crystal	space group	theory	E_f [eV per atom]
Ti6PdPt	Pm-3, #200	MACE-MPA-0 (machine-learned potential)	-0.51
TaW7	Immm, #71	r2SCAN meta-GGA	-0.05